| Crystal | Symmetry | System | Theory | Volume [Å³/atom] |
|---|---|---|---|---|
| hexagonal ordered InGa₀.₅Al₀.₅Se₃ | No. 187 | pressurized to 1.5 GPa | GGA-PBEsol | 23.8 |
| InAlO3 | Cm | -1% biaxial strain in the (001) plane | revPBE+D3 | 11.2 |